Computed values

crystal	symmetry	theory	result
strontium iridium silicide SrIrSi3	I4mm, no. 107	GGA-PBE	crystallographic density D_x 6.55 g/cm³; atomization energy per atom 5.13 eV atom⁻¹; density of states at the Fermi energy 0.36 per eV per atom
rubidium indium oxide RbInO2	R-3m, no. 166	r2SCAN meta-GGA	crystallographic density D_x 6.22 g/cm³; atomization energy per atom 3.94 eV atom⁻¹
Cr(OH)2	C2/m	r2SCAN meta-GGA	crystallographic density D_x 3.16 g/cm³; energy relative to the most stable decomposition products 233 meV/atom; atomization energy per atom 4.08 eV atom⁻¹
lead zinc fluoride Pb2ZnF6	Cmce, no. 64	r2SCAN meta-GGA	crystallographic density D_x 8.02 g/cm³; energy relative to the most stable decomposition products -6 meV/atom; atomization energy per atom 3.95 eV atom⁻¹
barium nickel chromium oxide Ba2NiCrO6	Fm-3m, no. 225	r2SCAN+U	crystallographic density D_x 6.49 g/cm³; energy relative to the most stable decomposition products 144 meV/atom
cesium copper oxide Cs5Cu4O9	Immm, no. 71	r2SCAN meta-GGA	crystallographic density D_x 4.32 g/cm³; energy relative to the most stable decomposition products 51 meV/atom; atomization energy per atom 3.57 eV atom⁻¹
cobalt nickel arsenide CoNi4As2	Pnnm, no. 58	r2SCAN meta-GGA	crystallographic density D_x 8.31 g/cm³; atomization energy per atom 4.21 eV atom⁻¹; density of states at the Fermi energy 0.50 per eV per atom
calcium iron zirconium oxide Ca2FeZrO6	P21/c, no. 14	r2SCAN+U	crystallographic density D_x 4.52 g/cm³; density of states at the Fermi energy 0.065 per eV per atom
uranium nickel silicide UNi4Si	Cmmm, no. 65	r2SCAN meta-GGA	crystallographic density D_x 10.41 g/cm³; energy relative to the most stable decomposition products -59 meV/atom; atomization energy per atom 5.27 eV atom⁻¹; density of states at the Fermi energy 0.79 per eV per atom
ordered Mg0.5Cd0.5S	I-42d, no. 122	GGA-PBEsol	crystallographic density D_x 3.54 g/cm³
Li3V4N8	P-4	r2SCAN meta-GGA	crystallographic density D_x 3.03 g/cm³; energy relative to the most stable decomposition products 215 meV/atom; atomization energy per atom 4.90 eV atom⁻¹; density of states at the Fermi energy 0.18 per eV per atom
Sr2NiIrO6	P21/c	r2SCAN+U	crystallographic density D_x 7.12 g/cm³; energy relative to the most stable decomposition products -40 meV/atom
silver tin telluride Ag2SnTe3	C2/m, no. 12	r2SCAN+rVV10	crystallographic density D_x 7.58 g/cm³; energy relative to the most stable decomposition products 24 meV/atom; atomization energy per atom 3.02 eV atom⁻¹; density of states at the Fermi energy 0.54 per eV per atom
sodium calcium chromium fluoride NaCaCrF6	P6322, no. 182	r2SCAN+U	crystallographic density D_x 3.13 g/cm³; energy relative to the most stable decomposition products 21 meV/atom
thallium platinum sulfide Tl2Pt3S4	P42/m, no. 84	r2SCAN+rVV10	crystallographic density D_x 9.44 g/cm³; atomization energy per atom 4.39 eV atom⁻¹
MgMnS2	R-3m	r2SCAN meta-GGA	crystallographic density D_x 3.37 g/cm³; energy relative to the most stable decomposition products 37 meV/atom; atomization energy per atom 4.07 eV atom⁻¹
sodium strontium tin silicide NaSr4SnSi2	I4/mcm, no. 140	r2SCAN meta-GGA	crystallographic density D_x 3.40 g/cm³; energy relative to the most stable decomposition products 20 meV/atom; atomization energy per atom 3.14 eV atom⁻¹
yttrium nickel boride YNiB4	Cmmm, no. 65	r2SCAN meta-GGA	crystallographic density D_x 5.49 g/cm³; atomization energy per atom 6.16 eV atom⁻¹; density of states at the Fermi energy 0.331 per eV per atom
lanthanum osmium iridium boride LaOsIrB2	Fdd2, no. 43	GGA-PBE	crystallographic density D_x 11.63 g/cm³; energy relative to the most stable decomposition products -35 meV/atom; atomization energy per atom 7.12 eV atom⁻¹; density of states at the Fermi energy 0.25 per eV per atom
hafnium manganese silicide Hf2MnSi2	P4/mbm, no. 127	r2SCAN meta-GGA	crystallographic density D_x 9.51 g/cm³; energy relative to the most stable decomposition products 53 meV/atom; atomization energy per atom 5.78 eV atom⁻¹; density of states at the Fermi energy 0.42 per eV per atom
Cs2Ag3InSe4	P42/nnm	r2SCAN+rVV10	crystallographic density D_x 6.02 g/cm³; energy relative to the most stable decomposition products 13 meV/atom; atomization energy per atom 3.22 eV atom⁻¹
cobalt palladium arsenide CoPdAs	P-62m, no. 189	r2SCAN meta-GGA	crystallographic density D_x 9.94 g/cm³; energy relative to the most stable decomposition products 85 meV/atom; atomization energy per atom 4.09 eV atom⁻¹; density of states at the Fermi energy 0.30 per eV per atom
BeF3O2P	Ima2, no. 46	r2SCAN meta-GGA	crystallographic density D_x 2.20 g/cm³; energy relative to the most stable decomposition products -35 meV/atom
W-Fe-Co-Al compound WFe4CoAl4	P4/m, no. 83	r2SCAN meta-GGA	crystallographic density D_x 8.11 g/cm³; atomization energy per atom 4.78 eV atom⁻¹; density of states at the Fermi energy 0.282 per eV per atom